formula  symmetry  functional  shear modulus (Hill average) [GPa]  Young's modulus (Hill average) [GPa]  elastic constant C11 [GPa]  elastic constant C12 [GPa]  elastic constant C13 [GPa]  elastic constant C33 [GPa]
Ir8Co  I4/mmm  GFN1-xTB (tight binding)  91.33  233.2  334.3  98.78  105.2  283.5